Simulation summary

When ScAgSe2 (space group #164) is calculated with a search for surface states (r2SCAN), the semilocal-DFT surface bandgap is 1.03 eV. When ordered In0.875Al0.125As (space group #216) is calculated with a search for surface states (r2SCAN+rVV10), the semilocal-DFT surface bandgap is 0.41 eV. When YLaTe3 (space group #70) is calculated with a search for surface states (r2SCAN) (remark: may differ on a face or cut of like energy), the semilocal-DFT surface bandgap is 1.07 eV. When Sm2Ti2O7 (space group Fd-3m) is calculated with a search for surface states (r2SCAN) (remark: 4f levels left out), the semilocal-DFT surface bandgap is 3.00 eV. We ran a search for surface states (r2SCAN) on DyNbO4 (space group I41/a) (remark: 4f levels left out) and found that its semilocal-DFT surface bandgap is 4.18 eV. When Pr2C2Te (space group #15) is calculated with a search for surface states (r2SCAN, from the crystal's gap and with no slab) (remark: with no slab calculated; 4f levels left out), the semilocal-DFT surface bandgap is 0.00 eV. We ran a search for surface states (r2SCAN+rVV10) on BeHg3Se4 (space group #121) (remark: may differ on a face or cut of like energy) and found that its semilocal-DFT surface bandgap is 0.30 eV. We ran a search for surface states (r2SCAN) on wolframite NbInO4 and found that its semilocal-DFT surface bandgap is 3.69 eV. We ran a search for surface states (r2SCAN) on diamond-cubic Ge (space group #227) (remark: may differ on a face or cut of like energy) and found that its semilocal-DFT surface bandgap is 0.10 eV. We ran a search for surface states (r2SCAN) on monoclinic Al2SrO4 (remark: may differ on a face or cut of like energy) and found that its semilocal-DFT surface bandgap is 3.73 eV. We ran a search for surface states (r2SCAN) on Zn2CdO3 (space group #9) (remark: may differ on a face or cut of like energy) and found that its semilocal-DFT surface bandgap is 0.49 eV. We ran a search for surface states (r2SCAN) on AgCuInGaTe4 (space group I-4) (remark: may differ on a face or cut of like energy; a narrow gap among heavy atoms, without spin-orbit coupling) and found that its semilocal-DFT surface bandgap is 0.57 eV.